Calculated properties

* rearranged bare β-Ga2O3(010) after 2-for-1 replacement of oxygen by fluorine (2.9 O replaced per nm²), periodic surface cell, 1.37 nm² in area: r²SCAN+rVV10 (remark: a rebuilt layer, which a real surface needn't reach) valence band edge of the top half of the slab, referenced to the vacuum level -7.40 eV, vacuum-referenced CBM projected on the upper half of the slab -4.55 eV
* initially clean (100) surface of MgO after 0.7 O per nm² have each been replaced by 2 Br, periodic surface cell, 1.41 nm² in area: HSE06//r²SCAN+rVV10 valence band edge of the top half of the slab, referenced to the vacuum level -6.29 eV, vacuum-referenced CBM projected on the upper half of the slab -1.82 eV
* initially bare β-Si3N4(10-10), after adsorbing 6.0 Cl per nm², 1.32 nm² cell: HSE06//r²SCAN+rVV10 (remark: a rebuilt layer, which a real surface needn't reach) valence band edge of the top half of the slab, referenced to the vacuum level -7.05 eV, vacuum-referenced CBM projected on the upper half of the slab -2.78 eV
* HBr/Ge(100) at a coverage of 6.3 HBr per nm², starting from the clean p(2×2) buckled-dimer surface, periodic surface cell, 1.28 nm² in area: HSE06//r²SCAN+rVV10 (remark: a rebuilt layer, which a real surface needn't reach; r2SCAN+rVV10 missed its lab check on level shifts) valence band edge of the top half of the slab, referenced to the vacuum level -6.25 eV, vacuum-referenced CBM projected on the upper half of the slab -4.37 eV
* α-cristobalite SiO2(101) with 4.9 F per nm², after replacing 1.2 O per nm² by 2 F each, 1.63 nm² cell: r²SCAN+rVV10 valence band edge of the top half of the slab, referenced to the vacuum level -9.51 eV, vacuum-referenced CBM projected on the upper half of the slab -2.37 eV
* hydroxylated rutile SnO2(110), with 4.7 terminal OH and 4.7 bridging OH per nm², after adsorbing 6.2 HCl per nm², 1.29 nm² cell: HSE06//r²SCAN+rVV10 (remark: sensitive to the slab's thickness) valence band edge of the top half of the slab, referenced to the vacuum level -8.43 eV, vacuum-referenced CBM projected on the upper half of the slab -6.17 eV
* rearranged configuration of clean monoclinic HfO2(001) after HF adsorption at 8.5 molecules/nm², periodic surface cell, 1.05 nm² in area: HSE06//r²SCAN+rVV10 (remark: a rebuilt layer, which a real surface needn't reach) valence band edge of the top half of the slab, referenced to the vacuum level -8.62 eV, vacuum-referenced CBM projected on the upper half of the slab -2.42 eV
* AlN(10-10), with one NH2 on each top Al and one H on each top N, after replacing 4.3 NH2 per nm² by F, periodic surface cell, 0.93 nm² in area: HSE06//r²SCAN+rVV10 valence band edge of the top half of the slab, referenced to the vacuum level -7.09 eV, vacuum-referenced CBM projected on the upper half of the slab -1.91 eV
* surface obtained from the bare (111) face of bixbyite-structured Y2O3 by exchanging 0.5 O per nm² for 2 Cl apiece, periodic surface cell, 1.94 nm² in area: HSE06//r²SCAN+rVV10 valence band edge of the top half of the slab, referenced to the vacuum level -6.81 eV, vacuum-referenced CBM projected on the upper half of the slab -2.04 eV
* 4H-SiC(0001), with one H on each top Si atom, after adsorbing 4.1 H per nm², periodic surface cell, 0.98 nm² in area: r²SCAN+rVV10 (remark: a rebuilt layer, which a real surface needn't reach; on the hexagonally stacked one of this polytype's two terraces; this method missed its lab check on level shifts) valence band edge of the top half of the slab, referenced to the vacuum level -5.84 eV, vacuum-referenced CBM projected on the upper half of the slab -2.86 eV
* hydroxylated wurtzite ZnO(0001) with 5.6 bridging OH per nm², after replacing 0.9 OH per nm² by F, periodic surface cell, 1.08 nm² in area: r²SCAN+rVV10 (remark: the polar slab has an unscreened field) valence band edge of the top half of the slab, referenced to the vacuum level -4.67 eV, vacuum-referenced CBM projected on the upper half of the slab -3.06 eV
* initially bare Si0.5Ge0.5(100), with buckled dimers (p(2×2)), after adsorbing 4.9 HCl per nm², periodic surface cell, 1.23 nm² in area: HSE06//r²SCAN+rVV10 (remark: a rebuilt layer, which a real surface needn't reach; one random arrangement of the alloy; r2SCAN+rVV10 missed its lab check on level shifts) valence band edge of the top half of the slab, referenced to the vacuum level -5.92 eV, vacuum-referenced CBM projected on the upper half of the slab -3.97 eV